DFT results

low-density non-crystalline InGaZnO$_4$ (mass density 4.75 g/cm³), In atom (bonded to 5 O; 2.58 Å from the defect) at interstitial H (charge +1; as a hydroxyl; nearest metals In at 2.6 Å, In at 2.6 Å, Zn at 2.8 Å, In at 2.8 Å and Zn at 3.0 Å) | DFT (r2SCAN) (remark: such values missed their lab check, which had only other elements; a learned potential made the glass) | quadrupole coupling C_Q of ¹¹⁵In: -177 MHz | field-gradient asymmetry η: 0.85